When erbium gallium sulfide (Er3GaS6) [Cmc21] is calculated with DFT (r2SCAN), the root mean square displacement (RMSD) of S along the crystallographic a axis at 298 K is 0.088 Å, the u_rms(S) along b at 298 K is 0.090 Å and the rms vibrational amplitude of sulfur in the c direction at 298 K is 0.088 Å.

We ran r²SCAN+rVV10 on CuBaAsS4 [I-4] and found that its rms vibrational amplitude of barium in the c direction at 298 K is 0.154 Å, its square root of the mean-square displacement (MSD) of Ba along an axis normal to c at 298 K is 0.121 Å, its rms vibrational amplitude of copper in the c direction at 298 K is 0.149 Å, its square root of the mean-square displacement (MSD) of Cu along an axis normal to c at 298 K is 0.132 Å, its rms vibrational amplitude of arsenic in the c direction at 298 K is 0.125 Å and its square root of the mean-square displacement (MSD) of As along an axis normal to c at 298 K is 0.111 Å.

When scheelite-type ZnCaF4 is calculated with DFT (r2SCAN), the rms vibrational amplitude of calcium in the c direction at 298 K is 0.088 Å, the square root of the mean-square displacement (MSD) of Ca along an axis normal to c at 298 K is 0.101 Å, the rms vibrational amplitude of zinc in the c direction at 298 K is 0.131 Å, the square root of the mean-square displacement (MSD) of Zn along an axis normal to c at 298 K is 0.099 Å, the rms vibrational amplitude of fluorine in the c direction at 298 K is 0.120 Å and the square root of the mean-square displacement (MSD) of F along an axis normal to c at 298 K is 0.136 Å.

When sodium lithium lanthanum phosphide (NaLi2LaP2) [P-3m1] is calculated with DFT (r2SCAN), the rms vibrational amplitude of sodium in the c direction at 298 K is 0.115 Å, the square root of the mean-square displacement (MSD) of Na along an axis normal to c at 298 K is 0.122 Å, the rms vibrational amplitude of lithium in the c direction at 298 K is 0.152 Å, the square root of the mean-square displacement (MSD) of Li along an axis normal to c at 298 K is 0.112 Å, the rms vibrational amplitude of lanthanum in the c direction at 298 K is 0.084 Å and the square root of the mean-square displacement (MSD) of La along an axis normal to c at 298 K is 0.083 Å.

When lithium gallium sulfide (Li5GaS4) [P21/m] is calculated with DFT (r2SCAN), the root mean square displacement (RMSD) of S along the crystallographic a axis at 298 K is 0.107 Å, the u_rms(S) along b at 298 K is 0.112 Å and the rms vibrational amplitude of sulfur in the c direction at 298 K is 0.115 Å.

When Cs2H6TeO6Cl2 [P21/c] is calculated with DFT (r2SCAN), the root mean square displacement (RMSD) of Cs along the crystallographic a axis at 298 K is 0.184 Å, the u_rms(Cs) along b at 298 K is 0.159 Å, the rms vibrational amplitude of cesium in the c direction at 298 K is 0.161 Å, the root mean square displacement (RMSD) of H along the crystallographic a axis at 298 K is 0.195 Å, the u_rms(H) along b at 298 K is 0.201 Å and the rms vibrational amplitude of hydrogen in the c direction at 298 K is 0.210 Å.

We ran r²SCAN+rVV10 on niobium oxide diiodide [C2] and found that its root mean square displacement (RMSD) of Nb along the crystallographic a axis at 298 K is 0.100 Å, its u_rms(Nb) along b at 298 K is 0.067 Å, its rms vibrational amplitude of niobium in the c direction at 298 K is 0.088 Å, its root mean square displacement (RMSD) of O along the crystallographic a axis at 298 K is 0.124 Å, its u_rms(O) along b at 298 K is 0.069 Å and its rms vibrational amplitude of oxygen in the c direction at 298 K is 0.112 Å.

When Na2PtO3 [Fddd] is calculated with DFT (r2SCAN), the root mean square displacement (RMSD) of O along the crystallographic a axis at 298 K is 0.074 Å, the u_rms(O) along b at 298 K is 0.072 Å and the rms vibrational amplitude of oxygen in the c direction at 298 K is 0.072 Å.